First-principles data

Q: What does GGA-PBEsol give for an InPdZr$_6$(100) slab (space group I4/mmm) (t$_{film}$ = 11.0 Å)?
A: The surface energy is 1.69 J/m2.

Q: What does HSEsol give for a Ni$_2$Pd$_2$Zn$_3$(10-11) slab (space group R-3m) (t$_{film}$ = 3.5 Å) (remark: doubtful: it includes the strain energy of another functional's geometry)?
A: The surface energy is 1.72 J/m2.

Task: estimate the GGA-PBEsol result for a γ-CuTi-type AgTi(101) slab (t$_{film}$ = 8.1 Å).
Answer: surface energy 1.90 J/m2

Q: What does r²SCAN give for a CoPd$_2$(100) slab (space group C2/m) (t$_{film}$ = 14.5 Å)?
A: The surface energy is 1.82 J/m2.

Task: estimate the GGA-PBEsol result for the (100) surface of CuInSn (space group P4/nmm) (9.0 Å film).
Answer: surface energy 0.67 J/m2

Q: What does GGA-PBEsol give for a RhTi$_3$(001) slab (space group Cmcm) (t$_{film}$ = 8.8 Å)?
A: The surface energy is 2.22 J/m2.

Q: What does DFT-LDA give for a Fe$_4$NiPt$_4$(100) slab (space group I4/mmm) (t$_{film}$ = 8.1 Å) (remark: doubtful: it includes the strain energy of another functional's geometry)?
A: The surface energy is 3.01 J/m2.

Task: estimate the HSE result for a S$_2$Sc$_2$Se(100) slab (space group Immm) (t$_{film}$ = 14.9 Å).
Answer: surface energy 1.01 J/m2

Task: estimate the MACE-MPA-0 (machine-learned potential) result for the (110) surface of Ti2Nb2CN3 (space group P4/mmm) (8.6 Å film).
Answer: surface energy 1.28 J/m2

Q: What does r2SCAN+D3(BJ)+SOC give for the (110) surface of NbAu4 (space group I4/m) (13.5 Å film) (remark: doubtful: it includes the strain energy of another functional's geometry)?
A: The surface energy is 1.63 J/m2.

Task: estimate the PET-OMat-S (machine-learned potential) result for the (11-20) surface of MgZn2N2 (space group P-3m1) (5.0 Å film).
Answer: surface energy 1.61 J/m2

Q: What does MACE-MPA-0 (machine-learned potential) give for the (11-20) surface of Ca3SeC3 (space group P-6m2) (6.1 Å film)?
A: The surface energy is 0.82 J/m2.

Task: estimate the r2SCAN+D3(BJ)+SOC result for a C$_2$HfTa$_2$(010) slab (space group Immm) (t$_{film}$ = 4.3 Å).
Answer: surface energy 2.80 J/m2

Task: estimate the MS-B86bl result for the (100) surface of Y5InSe4 (space group I4/m) (9.2 Å film) (remark: doubtful: it includes the strain energy of another functional's geometry).
Answer: surface energy 0.72 J/m2

Q: What does HSE03 give for a Fe$_4$Ni$_5$Pd(110) slab (space group Pmmm) (t$_{film}$ = 4.1 Å) (remark: doubtful: it includes the strain energy of another functional's geometry)?
A: The surface energy is 1.79 J/m2.

Q: What does r²SCAN give for a Ru$_6$Ti$_5$W(001) slab (space group Immm) (t$_{film}$ = 19.4 Å)?
A: The surface energy is 2.50 J/m2.

Q: What does MACE-MPA-0 (machine-learned potential) give for the (100) surface of CsYbI3 (space group Pnma) (8.6 Å film)?
A: The surface energy is 0.16 J/m2.

Task: estimate the mBEEF result for the (111) surface of Ni6In2C (space group Fm-3m) (17.3 Å film) (remark: doubtful: it includes the strain energy of another functional's geometry).
Answer: surface energy 1.33 J/m2

Task: estimate the rev-vdW-DF2 result for an As$_4$BiLa$_5$(110) slab (space group I4/mmm) (t$_{film}$ = 6.2 Å) (remark: doubtful: it includes the strain energy of another functional's geometry).
Answer: surface energy 0.68 J/m2

Task: estimate the vdW-DF3-opt2 result for a (101)-oriented surface of bismuth niobate (BiNbO$_4$) (space group I4$_1$/a) (t$_{film}$ = 9.6 Å) (remark: doubtful: it includes the strain energy of another functional's geometry).
Answer: surface energy 0.68 J/m2

Task: estimate the GGA-PBEsol result for a MgScY(100) slab (space group P4/nmm) (t$_{film}$ = 5.0 Å).
Answer: surface energy 1.17 J/m2

Q: What does HSE give for the (010) surface of CsKC2 (space group Pnma) (5.9 Å film)?
A: The surface energy is 0.21 J/m2.

Task: estimate the GGA-PBEsol result for the (110) surface of Mg4AgIn5 (space group P4/mmm) (4.5 Å film).
Answer: surface energy 0.69 J/m2

Task: estimate the SevenNet-0+D3(BJ) (machine-learned potential) result for a GeMgSr(100) slab (space group Pnma) (t$_{film}$ = 7.8 Å).
Answer: surface energy 1.00 J/m2